Relaxed structures from a DFT study of Sb at the coincidence interface of Cu(111) with Ta-terminated trigonal Ta2N(0001)

They can include metastable forms and reference structures, such as a clean host or a free molecule. Learned potentials proposed many of the starting structures, and made any amorphous part.

A periodic cell (Cu90N18SbTa36), relaxed in r2SCAN with the first 31 atoms held:
145
Lattice="8.849 2.1896 0 -6.3207 6.5687 0 0 0 24.4581" pbc="T T T"
N 0.414 4.614 19.546
N 3.371 5.349 19.546
N 1.256 7.543 19.546
N -0.437 1.718 19.59
N 2.528 2.434 19.555
N 5.494 3.158 19.59
N -2.545 3.871 19.59
N -4.647 6.081 19.555
N -1.689 6.802 19.555
Ta 1.271 1.219 20.847
Ta 4.208 1.929 20.847
Ta -2.966 5.6 20.847
Ta 7.206 2.64 20.903
Ta -0.844 3.46 20.903
Ta 2.095 4.14 20.853
Ta 4.999 4.837 20.903
Ta 0.005 6.324 20.853
Ta 2.941 7.042 20.853
Cu 0.53 4.938 23.033
Cu 3.032 5.288 23.033
Cu -3.376 7.295 23.031
Cu 1.479 7.28 23.033
Cu 0.284 0.52 23.115
Cu 1.645 2.766 23.072
Cu 4.096 3.133 23.115
Cu -1.868 5.094 23.115
Cu -4.493 5.151 23.072
Cu -0.961 7.4 23.072
Cu -0.794 2.678 23.284
Cu 6.504 2.988 23.284
Cu 5.651 5.271 23.284
Cu 2.956 2.175 0.707
Cu -0.806 4.322 0.748
Cu 1.736 4.36 0.67
Cu 4.231 4.435 0.748
Cu 0.377 6.52 0.67
Cu -4.643 6.575 0.714
Cu -2.125 6.553 0.706
Cu 2.927 6.617 0.674
Cu 0.464 2.133 0.797
Cu 5.405 2.166 0.794
Cu 7.938 2.17 0.75
Cu -3.358 4.438 0.797
Cu 6.739 4.371 0.872
Cu -0.832 1.438 2.83
Cu 1.695 1.446 2.811
Cu 4.195 1.429 2.805
Cu 0.432 3.646 2.793
Cu 2.947 3.637 2.771
Cu 5.459 3.625 2.821
Cu -2.114 3.65 2.826
Cu -3.384 5.84 2.811
Cu -0.851 5.822 2.773
Cu 1.677 5.826 2.755
Cu 4.194 5.838 2.795
Cu 0.412 7.996 2.792
Cu 2.941 8.017 2.786
Cu 1.673 2.915 4.847
Cu 4.201 2.901 4.839
Cu 6.743 2.894 4.847
Cu -2.109 5.084 4.849
Cu 5.467 5.078 4.843
Cu -0.842 7.274 4.844
Cu 0.415 0.705 4.862
Cu -0.847 2.908 4.85
Cu -4.648 5.079 4.858
Cu 0.413 5.101 4.86
Cu 2.932 5.092 4.854
Cu -3.383 7.275 4.853
Cu 1.679 7.274 4.866
Cu 0.404 2.176 6.894
Cu 2.94 2.183 6.858
Cu 5.487 2.17 6.873
Cu 7.982 2.167 6.933
Cu -3.374 4.314 6.881
Cu -0.838 4.336 6.932
Cu 1.667 4.372 6.939
Cu 4.209 4.369 6.901
Cu 6.75 4.354 6.892
Cu -4.662 6.535 6.89
Cu -2.104 6.508 6.86
Cu 0.409 6.541 6.963
Cu 2.934 6.547 6.961
Cu 4.22 1.366 8.794
Cu -3.415 5.748 8.838
Cu 1.677 1.47 8.864
Cu 2.988 3.668 8.928
Cu 5.525 3.654 8.908
Cu -0.842 1.465 8.99
Cu -2.114 3.595 8.994
Cu 0.458 3.594 9.048
Cu -0.867 5.72 9.003
Cu 4.207 5.861 9.037
Cu 0.388 7.975 9.033
Cu 2.874 8.069 9.007
Cu 1.678 5.814 9.082
Cu -3.399 7.159 10.718
Sb 4.531 2.594 11.043
Cu 0.569 1.048 11.085
Cu 1.991 2.966 11.09
Cu -2.453 4.963 11.078
Cu -4.892 5.311 11.095
Cu 7.042 2.936 11.182
Cu -0.894 3.019 11.169
Cu 0.526 4.919 11.195
Cu 5.428 5.026 11.156
Cu 3.012 5.234 11.199
Cu -0.916 6.802 11.173
Cu 1.534 7.273 11.187
Ta 2.924 0.737 13.257
Ta 2.503 8.721 13.347
Ta 5.923 1.489 13.393
Ta -2.108 2.207 13.421
Ta 0.801 2.937 13.371
Ta 3.739 3.684 13.405
Ta -1.237 5.12 13.358
Ta 1.674 5.841 13.399
Ta 4.632 6.533 13.353
N -4.625 6.093 14.63
N -1.716 6.824 14.644
N -0.417 1.682 14.661
N 2.513 2.409 14.661
N 5.45 3.17 14.684
N -2.536 3.921 14.668
N 0.414 4.627 14.691
N 3.36 5.38 14.701
N 1.263 7.544 14.696
Ta 1.255 1.216 15.93
Ta 4.202 1.946 15.941
Ta -0.856 3.408 15.939
Ta -2.956 5.605 15.929
Ta -0.012 6.331 15.948
Ta 7.155 2.683 15.955
Ta 2.095 4.136 15.951
Ta 5.05 4.873 15.954
Ta 2.947 7.067 15.956
Ta -0.006 0.005 18.297
Ta 5.891 1.46 18.294
Ta 0.835 2.913 18.289
Ta 3.792 3.642 18.296
Ta 6.736 4.375 18.314
Ta -1.276 5.1 18.292
Ta 1.679 5.836 18.284
Ta 4.634 6.564 18.295
Ta -3.377 7.294 18.287

A periodic cell (Cu90N18SbTa36), relaxed in r2SCAN with the first 31 atoms held:
145
Lattice="8.849 2.1896 0 -6.3207 6.5687 0 0 0 24.4581" pbc="T T T"
N 0.414 4.614 19.546
N 3.371 5.349 19.546
N 1.256 7.543 19.546
N -0.437 1.718 19.59
N 2.528 2.434 19.555
N 5.494 3.158 19.59
N -2.545 3.871 19.59
N -4.647 6.081 19.555
N -1.689 6.802 19.555
Ta 1.271 1.219 20.847
Ta 4.208 1.929 20.847
Ta -2.966 5.6 20.847
Ta 7.206 2.64 20.903
Ta -0.844 3.46 20.903
Ta 2.095 4.14 20.853
Ta 4.999 4.837 20.903
Ta 0.005 6.324 20.853
Ta 2.941 7.042 20.853
Cu 0.53 4.938 23.033
Cu 3.032 5.288 23.033
Cu -3.376 7.295 23.031
Cu 1.479 7.28 23.033
Cu 0.284 0.52 23.115
Cu 1.645 2.766 23.072
Cu 4.096 3.133 23.115
Cu -1.868 5.094 23.115
Cu -4.493 5.151 23.072
Cu -0.961 7.4 23.072
Cu -0.794 2.678 23.284
Cu 6.504 2.988 23.284
Cu 5.651 5.271 23.284
Cu 2.958 2.184 0.706
Cu 7.937 2.179 0.748
Cu -0.808 4.329 0.748
Cu 1.735 4.368 0.674
Cu 4.229 4.439 0.748
Cu 0.377 6.526 0.674
Cu -4.644 6.583 0.705
Cu -2.125 6.559 0.705
Cu 2.925 6.622 0.674
Cu 0.464 2.143 0.794
Cu 5.406 2.171 0.794
Cu -3.361 4.444 0.793
Cu 6.736 4.379 0.867
Cu 4.198 1.443 2.799
Cu -0.835 1.458 2.821
Cu 1.697 1.459 2.8
Cu 5.46 3.636 2.82
Cu -2.122 3.663 2.82
Cu 0.43 3.66 2.793
Cu 2.946 3.65 2.776
Cu -0.851 5.833 2.777
Cu 1.678 5.838 2.764
Cu 4.189 5.846 2.792
Cu -3.387 5.854 2.799
Cu 0.416 8.008 2.794
Cu 2.939 8.031 2.776
Cu 0.412 0.727 4.837
Cu 2.94 0.727 4.836
Cu -0.863 2.936 4.844
Cu 1.669 2.933 4.84
Cu 4.204 2.917 4.838
Cu 6.753 2.916 4.843
Cu -4.656 5.092 4.837
Cu -2.117 5.106 4.838
Cu 5.457 5.088 4.843
Cu -0.836 7.293 4.839
Cu 0.413 5.115 4.875
Cu 2.931 5.103 4.874
Cu 1.683 7.29 4.873
Cu 2.943 2.207 6.846
Cu -2.101 6.549 6.846
Cu -4.667 6.556 6.844
Cu 0.369 2.214 6.855
Cu 5.511 2.207 6.856
Cu 7.995 2.19 6.934
Cu -3.387 4.327 6.856
Cu -0.859 4.372 6.934
Cu 4.206 4.373 6.934
Cu 6.73 4.375 6.902
Cu 1.67 4.377 6.973
Cu 0.414 6.567 6.973
Cu 2.938 6.559 6.971
Cu 1.589 1.537 8.771
Cu 4.317 1.483 8.773
Cu -3.416 5.723 8.776
Cu -0.884 1.484 8.989
Cu -2.131 3.607 8.989
Cu 3.016 3.676 9.006
Cu 5.506 3.655 8.989
Cu -0.866 5.752 9.008
Cu 2.87 8.075 9.005
Cu 0.426 3.636 9.059
Cu 1.674 5.834 9.09
Cu 4.199 5.854 9.056
Cu 0.394 8.012 9.057
Sb 2.937 0.734 10.662
Cu 0.427 1.096 11.104
Cu 4.508 2.726 11.102
Cu 1.977 3.078 11.132
Cu -2.443 4.945 11.101
Cu -4.932 5.299 11.128
Cu -0.875 6.962 11.131
Cu 6.872 2.919 11.162
Cu -0.924 3.047 11.162
Cu 0.461 4.992 11.201
Cu 5.392 4.989 11.16
Cu 3.016 5.218 11.2
Cu 1.545 7.316 11.2
Ta 2.937 0.732 13.311
Ta 5.925 1.49 13.391
Ta 0.787 2.941 13.388
Ta 3.744 3.685 13.373
Ta 6.73 4.38 13.387
Ta -1.229 5.124 13.373
Ta 1.674 5.841 13.403
Ta 4.629 6.524 13.386
Ta 2.505 8.711 13.376
N -0.432 1.686 14.665
N 2.513 2.42 14.657
N 5.45 3.175 14.666
N -2.523 3.904 14.665
N 0.418 4.629 14.7
N 3.355 5.359 14.699
N -4.63 6.087 14.658
N -1.706 6.826 14.658
N 1.255 7.535 14.7
Ta 1.253 1.218 15.936
Ta 4.203 1.951 15.936
Ta 7.151 2.683 15.945
Ta -0.855 3.407 15.945
Ta 5.051 4.869 15.946
Ta -2.956 5.602 15.934
Ta 2.099 4.136 15.953
Ta -0.012 6.33 15.954
Ta 2.943 7.061 15.955
Ta 5.891 1.461 18.293
Ta 8.843 2.191 18.294
Ta 0.834 2.91 18.291
Ta 3.792 3.641 18.295
Ta 6.736 4.374 18.314
Ta -1.275 5.1 18.294
Ta 1.678 5.834 18.288
Ta 4.635 6.562 18.292
Ta -3.377 7.293 18.287

A slab (Cu91N18SbTa36), relaxed in r2SCAN with the first 31 atoms held:
146
Lattice="8.849 2.1896 0 -6.3207 6.5687 0 0 0 35.14" pbc="T T F"
N -0.431 1.711 12.709
N 2.533 2.427 12.674
N 5.499 3.151 12.709
N -2.539 3.864 12.709
N 0.419 4.607 12.664
N 3.376 5.342 12.664
N -4.642 6.074 12.674
N -1.684 6.795 12.674
N 1.262 7.536 12.664
Ta 1.276 1.212 13.966
Ta 4.213 1.922 13.966
Ta 7.211 2.633 14.022
Ta -0.839 3.453 14.022
Ta 2.1 4.133 13.972
Ta 5.005 4.83 14.022
Ta -2.961 5.592 13.966
Ta 0.01 6.317 13.972
Ta 2.946 7.035 13.972
Cu 0.289 0.513 16.234
Cu 1.651 2.758 16.191
Cu 4.101 3.126 16.234
Cu 0.535 4.931 16.152
Cu -4.488 5.143 16.191
Cu -1.862 5.087 16.234
Cu 3.038 5.28 16.152
Cu -3.371 7.288 16.15
Cu 1.484 7.273 16.152
Cu -0.956 7.393 16.191
Cu -0.789 2.671 16.403
Cu 6.509 2.981 16.403
Cu 5.657 5.264 16.403
Sb 7.767 3.245 4.259
Ta 0.835 2.904 6.468
Ta 3.769 3.632 6.515
Ta 6.686 4.41 6.471
Ta -1.263 5.104 6.491
Ta 1.675 5.805 6.52
Ta 4.632 6.555 6.529
Ta -3.366 7.292 6.491
Ta -0.424 8.018 6.466
Ta 2.564 8.694 6.475
N -0.434 1.684 7.75
N 2.516 2.419 7.779
N 5.484 3.142 7.768
N -2.522 3.922 7.804
N 0.415 4.597 7.78
N 3.367 5.335 7.793
N -4.594 6.076 7.803
N -1.69 6.799 7.775
N 1.25 7.54 7.769
Ta 1.266 1.209 9.044
Ta 4.217 1.938 9.04
Ta 7.163 2.667 9.042
Ta -0.841 3.397 9.048
Ta 5.059 4.855 9.044
Ta 0.001 6.317 9.042
Ta 2.947 7.049 9.042
Ta 2.106 4.124 9.057
Ta -2.943 5.592 9.073
Ta 0.84 2.905 11.402
Ta 3.798 3.634 11.4
Ta 6.741 4.366 11.419
Ta -1.266 5.094 11.406
Ta 1.686 5.829 11.39
Ta 4.64 6.554 11.398
Ta -3.371 7.29 11.397
Ta -0.422 8.021 11.394
Ta 2.529 8.752 11.399
Cu 2.965 2.17 18.296
Cu 7.945 2.167 18.34
Cu -0.798 4.317 18.339
Cu 1.744 4.351 18.255
Cu 4.24 4.428 18.339
Cu 0.383 6.517 18.255
Cu -4.631 6.569 18.297
Cu -2.116 6.551 18.297
Cu 2.939 6.611 18.257
Cu 0.47 2.125 18.389
Cu 5.414 2.165 18.389
Cu -3.344 4.431 18.391
Cu 6.746 4.367 18.468
Cu 1.69 5.822 20.332
Cu -0.826 1.434 20.439
Cu 1.708 1.437 20.412
Cu 4.204 1.431 20.412
Cu -2.1 3.649 20.44
Cu 0.443 3.633 20.391
Cu 2.958 3.63 20.372
Cu 5.468 3.628 20.439
Cu -3.37 5.841 20.413
Cu -0.842 5.82 20.373
Cu 4.209 5.838 20.392
Cu 0.418 7.996 20.391
Cu 2.954 8.017 20.373
Cu 0.427 5.091 22.439
Cu 2.948 5.085 22.438
Cu 1.692 7.269 22.438
Cu 0.432 0.7 22.472
Cu -0.834 2.899 22.476
Cu 1.691 2.897 22.46
Cu 4.209 2.893 22.473
Cu 6.747 2.89 22.475
Cu -4.633 5.087 22.46
Cu -2.102 5.095 22.473
Cu 5.478 5.088 22.476
Cu -3.367 7.276 22.485
Cu -0.84 7.274 22.461
Cu 0.425 2.164 24.531
Cu 2.949 2.168 24.536
Cu 5.479 2.166 24.531
Cu 8.01 2.16 24.524
Cu -3.367 4.357 24.531
Cu -0.837 4.359 24.524
Cu 1.686 4.357 24.515
Cu 4.211 4.357 24.525
Cu 6.745 4.355 24.533
Cu -4.631 6.542 24.536
Cu -2.102 6.548 24.536
Cu 0.425 6.546 24.515
Cu 2.952 6.543 24.515
Cu -0.842 1.425 26.584
Cu 1.686 1.427 26.59
Cu 4.214 1.429 26.59
Cu -2.103 3.619 26.584
Cu 0.423 3.618 26.581
Cu 2.947 3.619 26.584
Cu 5.476 3.62 26.584
Cu -3.368 5.807 26.591
Cu -0.839 5.809 26.583
Cu 1.686 5.808 26.577
Cu 4.213 5.808 26.582
Cu 0.423 7.996 26.582
Cu 2.951 7.994 26.584
Cu 0.422 0.694 28.628
Cu -0.841 2.884 28.624
Cu 1.686 2.885 28.627
Cu 4.215 2.886 28.627
Cu 6.743 2.885 28.624
Cu -4.633 5.074 28.627
Cu -2.103 5.075 28.627
Cu 0.424 5.074 28.623
Cu 2.951 5.075 28.624
Cu 5.48 5.076 28.625
Cu -3.369 7.264 28.632
Cu -0.84 7.265 28.626
Cu 1.687 7.263 28.623

A slab (Cu91N18SbTa36), relaxed in r2SCAN with the first 31 atoms held:
146
Lattice="8.849 2.1896 0 -6.3207 6.5687 0 0 0 35.14" pbc="T T F"
N -0.431 1.711 12.709
N 2.533 2.427 12.674
N 5.499 3.151 12.709
N -2.539 3.864 12.709
N 0.419 4.607 12.664
N 3.376 5.342 12.664
N -4.642 6.074 12.674
N -1.684 6.795 12.674
N 1.262 7.536 12.664
Ta 1.276 1.212 13.966
Ta 4.213 1.922 13.966
Ta 7.211 2.633 14.022
Ta -0.839 3.453 14.022
Ta 2.1 4.133 13.972
Ta 5.005 4.83 14.022
Ta -2.961 5.592 13.966
Ta 0.01 6.317 13.972
Ta 2.946 7.035 13.972
Cu 0.289 0.513 16.234
Cu 1.651 2.758 16.191
Cu 4.101 3.126 16.234
Cu 0.535 4.931 16.152
Cu -4.488 5.143 16.191
Cu -1.862 5.087 16.234
Cu 3.038 5.28 16.152
Cu -3.371 7.288 16.15
Cu 1.484 7.273 16.152
Cu -0.956 7.393 16.191
Cu -0.789 2.671 16.403
Cu 6.509 2.981 16.403
Cu 5.657 5.264 16.403
Sb 5.66 5.44 4.259
Ta 0.846 2.911 6.493
Ta 3.79 3.637 6.466
Ta 6.779 4.313 6.471
Ta -1.272 5.09 6.468
Ta 1.66 5.82 6.521
Ta 4.58 6.598 6.474
Ta -3.37 7.294 6.491
Ta -0.432 7.995 6.514
Ta 2.522 8.744 6.529
N -0.384 1.696 7.804
N 2.525 2.419 7.776
N 5.467 3.16 7.769
N -2.538 3.87 7.751
N 0.406 4.606 7.78
N 3.379 5.328 7.769
N -4.631 6.113 7.803
N -1.691 6.789 7.778
N 1.255 7.528 7.793
Ta 4.215 1.939 9.04
Ta 7.16 2.668 9.044
Ta -0.841 3.397 9.048
Ta 2.11 4.128 9.043
Ta 5.057 4.857 9.043
Ta -2.949 5.588 9.045
Ta 2.95 7.044 9.042
Ta 1.27 1.213 9.072
Ta -0.004 6.312 9.057
Ta 0.838 2.908 11.405
Ta 3.796 3.633 11.396
Ta 6.741 4.366 11.42
Ta -1.269 5.096 11.403
Ta 1.687 5.827 11.39
Ta 4.639 6.554 11.399
Ta -3.368 7.285 11.397
Ta -0.421 8.023 11.399
Ta 2.53 8.752 11.398
Cu 2.962 2.17 18.296
Cu 7.943 2.167 18.339
Cu -0.801 4.317 18.34
Cu 1.741 4.351 18.255
Cu 4.237 4.427 18.339
Cu 0.381 6.517 18.256
Cu -4.634 6.569 18.298
Cu -2.119 6.55 18.297
Cu 2.936 6.611 18.256
Cu 0.467 2.125 18.389
Cu 5.411 2.165 18.389
Cu -3.347 4.431 18.39
Cu 6.743 4.367 18.468
Cu 1.685 5.822 20.332
Cu -0.831 1.434 20.44
Cu 1.703 1.437 20.412
Cu 4.199 1.431 20.412
Cu -2.105 3.649 20.44
Cu 0.439 3.633 20.392
Cu 2.953 3.63 20.372
Cu 5.463 3.628 20.439
Cu -3.375 5.841 20.413
Cu -0.847 5.82 20.373
Cu 4.204 5.838 20.392
Cu 0.413 7.996 20.391
Cu 2.949 8.016 20.373
Cu 0.42 5.091 22.439
Cu 2.941 5.085 22.439
Cu 1.685 7.269 22.438
Cu 0.425 0.7 22.472
Cu -0.841 2.899 22.476
Cu 1.684 2.897 22.46
Cu 4.203 2.893 22.473
Cu 6.74 2.889 22.476
Cu -4.639 5.086 22.46
Cu -2.109 5.095 22.473
Cu 5.471 5.088 22.476
Cu -3.374 7.276 22.485
Cu -0.846 7.274 22.461
Cu 0.417 2.164 24.531
Cu 2.941 2.168 24.536
Cu 5.47 2.167 24.532
Cu 8.002 2.161 24.525
Cu -3.376 4.358 24.531
Cu -0.845 4.36 24.524
Cu 1.678 4.358 24.515
Cu 4.203 4.358 24.525
Cu 6.736 4.356 24.533
Cu -4.64 6.543 24.536
Cu -2.11 6.549 24.536
Cu 0.417 6.546 24.515
Cu 2.944 6.544 24.515
Cu -0.851 1.427 26.584
Cu 1.677 1.428 26.591
Cu 4.205 1.431 26.591
Cu -2.113 3.62 26.584
Cu 0.414 3.619 26.581
Cu 2.938 3.62 26.584
Cu 5.467 3.621 26.584
Cu -3.377 5.808 26.591
Cu -0.848 5.81 26.584
Cu 1.677 5.809 26.577
Cu 4.204 5.809 26.582
Cu 0.413 7.998 26.582
Cu 2.942 7.996 26.585
Cu 0.412 0.696 28.628
Cu -0.851 2.886 28.624
Cu 1.676 2.886 28.627
Cu 4.205 2.888 28.628
Cu 6.733 2.887 28.624
Cu -4.643 5.075 28.628
Cu -2.113 5.077 28.628
Cu 0.414 5.076 28.623
Cu 2.941 5.076 28.624
Cu 5.47 5.077 28.625
Cu -3.379 7.266 28.632
Cu -0.85 7.266 28.626
Cu 1.677 7.265 28.624

A slab (Cu90N18SbTa36), relaxed in r2SCAN with the first 31 atoms held:
145
Lattice="8.849 2.1896 0 -6.3207 6.5687 0 0 0 35.14" pbc="T T F"
N -0.431 1.711 12.709
N 2.533 2.427 12.674
N 5.499 3.151 12.709
N -2.539 3.864 12.709
N 0.419 4.607 12.664
N 3.376 5.342 12.664
N -4.642 6.074 12.674
N -1.684 6.795 12.674
N 1.262 7.536 12.664
Ta 1.276 1.212 13.966
Ta 4.213 1.922 13.966
Ta 7.211 2.633 14.022
Ta -0.839 3.453 14.022
Ta 2.1 4.133 13.972
Ta 5.005 4.83 14.022
Ta -2.961 5.592 13.966
Ta 0.01 6.317 13.972
Ta 2.946 7.035 13.972
Cu 0.289 0.513 16.234
Cu 1.651 2.758 16.191
Cu 4.101 3.126 16.234
Cu 0.535 4.931 16.152
Cu -4.488 5.143 16.191
Cu -1.862 5.087 16.234
Cu 3.038 5.28 16.152
Cu -3.371 7.288 16.15
Cu 1.484 7.273 16.152
Cu -0.956 7.393 16.191
Cu -0.789 2.671 16.403
Cu 6.509 2.981 16.403
Cu 5.657 5.264 16.403
Ta 0.84 2.91 6.502
Ta 3.792 3.641 6.502
Ta 6.741 4.37 6.498
Ta -1.266 5.098 6.502
Ta 1.684 5.83 6.508
Ta 4.634 6.559 6.503
Ta -3.373 7.29 6.502
Ta -0.422 8.021 6.503
Ta 2.526 8.751 6.502
N -0.425 1.693 7.778
N 2.528 2.422 7.778
N 5.479 3.154 7.779
N -2.528 3.88 7.779
N 0.418 4.61 7.779
N 3.373 5.341 7.779
N -4.636 6.072 7.778
N -1.687 6.801 7.778
N 1.262 7.534 7.779
Ta 1.263 1.206 9.038
Ta 4.214 1.935 9.039
Ta 7.162 2.665 9.043
Ta -0.843 3.394 9.043
Ta 2.107 4.125 9.041
Ta 5.056 4.856 9.043
Ta -2.951 5.585 9.039
Ta -0.001 6.313 9.041
Ta 2.949 7.045 9.041
Ta 0.838 2.905 11.396
Ta 3.796 3.634 11.397
Ta 6.742 4.368 11.417
Ta -1.27 5.096 11.397
Ta 1.685 5.827 11.387
Ta 4.64 6.555 11.396
Ta -3.371 7.287 11.388
Ta -0.422 8.022 11.396
Ta 2.53 8.752 11.396
Cu 2.96 2.171 18.293
Cu 7.942 2.169 18.34
Cu -0.804 4.319 18.34
Cu 1.739 4.351 18.253
Cu 4.236 4.428 18.339
Cu 0.378 6.52 18.252
Cu -4.634 6.571 18.294
Cu -2.12 6.553 18.294
Cu 2.937 6.613 18.253
Cu 0.464 2.126 18.39
Cu 5.409 2.17 18.389
Cu -3.347 4.432 18.39
Cu 6.741 4.369 18.473
Cu 1.684 5.827 20.32
Cu -0.832 1.437 20.447
Cu 1.702 1.438 20.409
Cu 4.196 1.439 20.408
Cu 0.435 3.635 20.391
Cu 2.949 3.632 20.367
Cu 5.461 3.634 20.447
Cu -2.103 3.655 20.448
Cu -3.371 5.847 20.41
Cu -0.848 5.83 20.369
Cu 4.208 5.841 20.39
Cu 0.412 8.006 20.389
Cu 2.953 8.02 20.368
Cu 0.418 5.096 22.423
Cu 2.945 5.088 22.422
Cu 1.689 7.28 22.422
Cu 0.428 0.697 22.478
Cu -0.84 2.899 22.491
Cu 1.68 2.887 22.451
Cu 4.197 2.903 22.478
Cu 6.737 2.898 22.491
Cu -4.621 5.094 22.451
Cu -2.1 5.105 22.479
Cu 5.478 5.095 22.49
Cu -3.372 7.281 22.484
Cu -0.855 7.292 22.452
Cu 2.945 2.165 24.544
Cu 8.002 2.177 24.535
Cu 1.683 4.322 24.46
Cu -0.848 4.357 24.536
Cu 4.22 4.361 24.535
Cu -4.627 6.55 24.547
Cu -2.113 6.559 24.546
Cu 0.387 6.573 24.46
Cu 2.983 6.569 24.461
Cu 0.42 2.155 24.55
Cu 5.462 2.182 24.55
Cu -3.356 4.368 24.551
Cu 6.742 4.362 24.567
Cu -0.851 1.441 26.631
Cu 1.688 1.443 26.625
Cu 4.211 1.438 26.624
Cu -2.103 3.629 26.631
Cu 0.386 3.57 26.625
Cu 2.98 3.569 26.621
Cu 5.475 3.639 26.631
Cu -3.376 5.824 26.627
Cu -0.915 5.823 26.623
Cu 4.283 5.822 26.627
Cu 0.384 8.073 26.626
Cu 2.983 8.073 26.625
Sb 1.683 5.821 26.655
Cu 0.421 0.731 28.687
Cu -0.85 2.903 28.694
Cu 1.691 2.905 28.702
Cu 4.227 2.895 28.684
Cu 6.744 2.909 28.694
Cu -4.64 5.098 28.705
Cu -2.122 5.084 28.687
Cu 5.48 5.087 28.695
Cu -3.373 7.283 28.664
Cu -0.847 7.276 28.703
Cu 0.38 5.069 28.84
Cu 2.989 5.07 28.838
Cu 1.684 7.33 28.838

A slab (Cu90N18SbTa36), relaxed in r2SCAN with the first 31 atoms held:
145
Lattice="8.849 2.1896 0 -6.3207 6.5687 0 0 0 35.14" pbc="T T F"
N -0.431 1.711 12.709
N 2.533 2.427 12.674
N 5.499 3.151 12.709
N -2.539 3.864 12.709
N 0.419 4.607 12.664
N 3.376 5.342 12.664
N -4.642 6.074 12.674
N -1.684 6.795 12.674
N 1.262 7.536 12.664
Ta 1.276 1.212 13.966
Ta 4.213 1.922 13.966
Ta 7.211 2.633 14.022
Ta -0.839 3.453 14.022
Ta 2.1 4.133 13.972
Ta 5.005 4.83 14.022
Ta -2.961 5.592 13.966
Ta 0.01 6.317 13.972
Ta 2.946 7.035 13.972
Cu 0.289 0.513 16.234
Cu 1.651 2.758 16.191
Cu 4.101 3.126 16.234
Cu 0.535 4.931 16.152
Cu -4.488 5.143 16.191
Cu -1.862 5.087 16.234
Cu 3.038 5.28 16.152
Cu -3.371 7.288 16.15
Cu 1.484 7.273 16.152
Cu -0.956 7.393 16.191
Cu -0.789 2.671 16.403
Cu 6.509 2.981 16.403
Cu 5.657 5.264 16.403
Ta 0.84 2.911 6.502
Ta 3.793 3.641 6.502
Ta 6.741 4.371 6.499
Ta -1.265 5.099 6.502
Ta 1.685 5.83 6.508
Ta 4.635 6.559 6.503
Ta -3.372 7.29 6.502
Ta -0.422 8.021 6.503
Ta 2.526 8.751 6.502
N -0.424 1.693 7.778
N 2.528 2.422 7.778
N 5.479 3.155 7.779
N -2.528 3.88 7.779
N 0.419 4.61 7.78
N 3.374 5.342 7.78
N -4.636 6.072 7.778
N -1.686 6.802 7.778
N 1.263 7.534 7.779
Ta 1.264 1.206 9.038
Ta 4.214 1.936 9.039
Ta 7.162 2.666 9.042
Ta -0.843 3.395 9.042
Ta 2.108 4.126 9.041
Ta 5.057 4.856 9.043
Ta -2.95 5.585 9.039
Ta -0.001 6.314 9.042
Ta 2.949 7.046 9.041
Ta 0.838 2.905 11.396
Ta 3.796 3.634 11.397
Ta 6.742 4.368 11.416
Ta -1.27 5.096 11.397
Ta 1.685 5.827 11.387
Ta 4.641 6.555 11.397
Ta -3.371 7.287 11.389
Ta -0.422 8.023 11.396
Ta 2.53 8.752 11.396
Cu 2.959 2.171 18.295
Cu 7.94 2.167 18.336
Cu -0.802 4.317 18.337
Cu 1.739 4.353 18.256
Cu 4.235 4.429 18.336
Cu 0.379 6.518 18.256
Cu -4.635 6.57 18.295
Cu -2.121 6.552 18.296
Cu 2.933 6.612 18.256
Cu 0.463 2.125 18.39
Cu 5.409 2.169 18.389
Cu -3.347 4.431 18.391
Cu 6.741 4.367 18.466
Cu 1.682 5.824 20.333
Cu -0.838 1.433 20.44
Cu 1.699 1.439 20.409
Cu 4.197 1.433 20.408
Cu -2.104 3.649 20.441
Cu 0.436 3.634 20.392
Cu 2.952 3.631 20.369
Cu 5.46 3.634 20.44
Cu -3.378 5.842 20.41
Cu -0.851 5.821 20.369
Cu 4.202 5.84 20.391
Cu 0.409 7.998 20.389
Cu 2.945 8.019 20.369
Cu 0.415 5.094 22.433
Cu 2.938 5.086 22.433
Cu 1.684 7.274 22.433
Cu 0.422 0.704 22.471
Cu -0.84 2.897 22.478
Cu 1.683 2.899 22.456
Cu 4.2 2.895 22.471
Cu 6.731 2.891 22.479
Cu -4.643 5.092 22.457
Cu -2.113 5.097 22.471
Cu 5.47 5.096 22.478
Cu -3.378 7.278 22.478
Cu -0.852 7.274 22.457
Cu 0.422 2.163 24.537
Cu 2.939 2.167 24.534
Cu 5.46 2.161 24.536
Cu 7.996 2.161 24.519
Cu -3.382 4.367 24.537
Cu -0.848 4.36 24.517
Cu 1.674 4.359 24.507
Cu 4.199 4.361 24.519
Cu 6.733 4.356 24.533
Cu -4.643 6.544 24.535
Cu -2.117 6.548 24.534
Cu 0.414 6.548 24.507
Cu 2.939 6.543 24.507
Cu -0.847 1.429 26.573
Cu 1.688 1.421 26.608
Cu 4.182 1.425 26.607
Cu -2.12 3.633 26.573
Cu 0.412 3.617 26.575
Cu 2.93 3.626 26.571
Cu 5.457 3.618 26.574
Cu -3.381 5.832 26.608
Cu -0.85 5.815 26.571
Cu 1.673 5.812 26.562
Cu 4.203 5.819 26.576
Cu 0.401 8.002 26.577
Cu 2.937 7.996 26.573
Cu 0.365 0.699 28.634
Cu -0.866 2.893 28.604
Cu 1.655 2.923 28.634
Cu 4.217 2.927 28.634
Cu 6.732 2.896 28.604
Cu -2.099 5.047 28.633
Cu -4.672 5.051 28.633
Cu 0.419 5.073 28.603
Cu 2.935 5.093 28.604
Cu 5.465 5.074 28.604
Cu -0.821 7.266 28.633
Cu 1.659 7.263 28.604
Sb -3.387 7.269 29.295
